[LDA] Hf4SnS3Se7 (P3m1, trigonal), P_Se center (site 1 of 7), 14.3% P doping (remark: doubtful): total spin magnetic moment of the cell = 0.056 Bohr magnetons, max. atomic spin moment ms = 0.011 Bohr magnetons
[r2SCAN] Fr2ScInCl6 (Fm-3m, cubic), Sc_i (q = 0) center, 30-site supercell: total spin magnetic moment of the cell = 3 Bohr magnetons, max. atomic spin moment ms = 1.004 Bohr magnetons
[LDA] CdHgC4N4S4 (I-4, tetragonal), P_S center, 12.5% P doping: total spin magnetic moment of the cell = 1 Bohr magnetons, max. atomic spin moment ms = 0.320 Bohr magnetons
[r2SCAN] Rb2CaZnF6 (Fm-3m, cubic), O_F center, 1 out of 24: total spin magnetic moment of the cell = 1 Bohr magnetons, max. atomic spin moment ms = 0.838 Bohr magnetons
[PBEsol+D3] CsIO3 (R3m, rhombohedral), Si_I center, 25% Si-doped, under -1.6% (0001) epitaxial strain: total spin magnetic moment of the cell = 1 Bohr magnetons, max. atomic spin moment ms = 0.095 Bohr magnetons
[BEEF-vdW] fergusonite YNbO4 (C2/c), Co substituting for Nb, 1 in 4: total spin magnetic moment of the cell = 4 Bohr magnetons, max. atomic spin moment ms = 2.329 Bohr magnetons
[PBEsol] LaSe2 (Pma2, orthorhombic), As_Se center (site 4 of 4), 1 out of 16 (remark: doubtful): total spin magnetic moment of the cell = 0.251 Bohr magnetons, max. atomic spin moment ms = 0.037 Bohr magnetons
[r2SCAN+rVV10] Na2ThF6 (P-31m, trigonal), Na_i (q = 0) center, 27-site supercell (remark: doubtful): total spin magnetic moment of the cell = 0.002 Bohr magnetons, max. atomic spin moment ms = 0.000 Bohr magnetons
[PBEsol+SOC] UCdO4 (R-3m, rhombohedral), Ag_Cd center, 1 out of 4: total spin magnetic moment of the cell = 0.962 Bohr magnetons, max. atomic spin moment ms = 0.370 Bohr magnetons, magnitude of the largest atomic orbital magnetic moment = 0.008 Bohr magnetons
[PBEsol+SOC] cristobalite-like GeSe2 (I-42d, tetragonal), Re_Ge center, 1 out of 10: total spin magnetic moment of the cell = 0.950 Bohr magnetons, max. atomic spin moment ms = 0.470 Bohr magnetons, magnitude of the largest atomic orbital magnetic moment = 0.004 Bohr magnetons
[HSE12s] YCu2O4 (C2/c, monoclinic), Cd_Cu center, 1 out of 8: total spin magnetic moment of the cell = 3 Bohr magnetons, max. atomic spin moment ms = 0.787 Bohr magnetons
[TASK] BeZnTe2 (Cm), In substituting for Zn (site 2 of 2), 1 in 8: total spin magnetic moment of the cell = 1.009 Bohr magnetons, max. atomic spin moment ms = 0.260 Bohr magnetons
[r2SCAN+rVV10] huanzalaite (MgWO4), In_W center, 1 out of 4: total spin magnetic moment of the cell = 3 Bohr magnetons, max. atomic spin moment ms = 0.793 Bohr magnetons
[r2SCAN+D3(BJ)-ATM] SrAgTeF (P4/nmm), P substituting for Te, 1 in 8 (remark: doubtful): total spin magnetic moment of the cell = 0.333 Bohr magnetons, max. atomic spin moment ms = 0.098 Bohr magnetons
[HSE06] TiVO3 (R-3, rhombohedral), Co_Ti center, 1 out of 8: total spin magnetic moment of the cell = 3 Bohr magnetons, max. atomic spin moment ms = 2.571 Bohr magnetons
[mBEEF] Sr3V2O8 (R-3m, rhombohedral), Cu_V center, 1 out of 4: total spin magnetic moment of the cell = 2.001 Bohr magnetons, max. atomic spin moment ms = 0.689 Bohr magnetons